MgCd2ZnTe4 (I-42m) by r2SCAN+rVV10 => elastic shear modulus 15 GPa, elastic modulus 41 GPa
monoclinic CaCl8H32MnN16Zn2 (P2/m) by HSE06 hybrid DFT => theoretical VBM–CBM gap 5.04 eV
rhombohedral Bi7Se11 (R-3m) by r2SCAN+rVV10 => E_f -0.39 eV/atom
orthorhombic Al2N4SiZn (Pmc21), (102) surface by r2SCAN meta-GGA => specific surface energy 2.88 J m⁻²
tetragonal Ga3GeMgP5 (I-42d) by r2SCAN meta-GGA => magnetic moment per atom 0.00 Bohr magnetons per atom
monoclinic WO2Cl2 (tungsten dioxydichloride) (Cc) by r2SCAN+D4 => magnetic moment per atom 0.00 Bohr magnetons per atom
K2Sn2O3 (P42/nnm) by r2SCAN+rVV10 => magnetic moment per atom 0.00 Bohr magnetons per atom
Rh3Cd2P (P4132) by r2SCAN meta-GGA => E_f -0.50 eV/atom